DFT results

With r2SCAN, we obtain for GdAg7V8O8F32 (space group No. 1) (remark: the magnetic order is undecided) a net magnetization of 0.16 Bohr magnetons per atom.

Calculations on NaCu3Pd4O12 (space group No. 204) with r2SCAN yield a density ρ of 6.74 g/cm³, an energy above the convex hull of competing phases of 26 meV per atom, an atomization energy per atom of 3.82 eV/atom and a density of states at the Fermi level of 0.31 per eV per atom.

Calculations on LiMg2GaTe4 (space group Pmn21) with r2SCAN+rVV10 yield a V/N of 31.6 Å³ per atom.

With r2SCAN, we obtain for hexagonal Pd2Ge (space group No. 189) a heat of formation of -0.52 eV/atom.

Calculations on NaLi6CaCo10Al12 (space group No. 99) with r2SCAN yield a maximum local magnetic moment of 0.75 Bohr magnetons, a μ0M of 0.00 T, an unsigned degree of spin polarisation at EF of 0.00 % and a min(E_non-FM) − EFM of -7 meV per magnetic atom.

With r2SCAN, we obtain for TaReO6 (space group No. 4) a density ρ of 7.22 g/cm³, an energy above the convex hull of competing phases of 3 meV per atom and an atomization energy per atom of 6.34 eV/atom.

Calculations on SnV2O7 (space group No. 205) with r2SCAN yield an energy gain on self-trapping of an excess electron of 0.34 eV, an energy of the self-trapped electron level below the conduction band edge of 1.02 eV and a depth of the self-trapped electron level on V of 1.02 eV.

With r2SCAN, we obtain for Sr3Nb2O7 (space group No. 139) a V/N of 14.0 Å³ per atom.

With r2SCAN+rVV10, we obtain for NaNdGa4Se8 (space group No. 70) (remark: 4f levels left out) a calculated band gap of 1.82 eV.

With r2SCAN, we obtain for wurtzite-stannite Cu2MgSiS4 a bulk modulus B of 80 GPa.

Calculations on MnSc4AlNb6O24 (space group No. 2) with HSE06 yield a calculated band gap of 2.97 eV.

Calculations on Mg9Ni4Cu5Sb9 (space group No. 119) with r2SCAN+rVV10 yield a shear modulus of elasticity of 53 GPa and a Young's modulus (Y) of 132 GPa.

With r2SCAN+rVV10, we obtain for CsThSbTe (space group No. 160) a heat of formation of -1.20 eV/atom.

Calculations on a (20-3)-oriented surface of TiSi11N16 (space group No. 6) with r2SCAN (remark: may be polar) yield a surface formation energy of 2.33 J/m2.

Calculations on interstitial Ag in Li3AsSe4 (space group I-42m) with r2SCAN+rVV10 (remark: with one Li atom pushed out of its site) yield a relaxation volume of one Ag interstitial of 21.6 Å^3.

With r2SCAN+rVV10, we obtain for RbBaTaO4 (space group No. 129) a V/N of 16.1 Å³ per atom.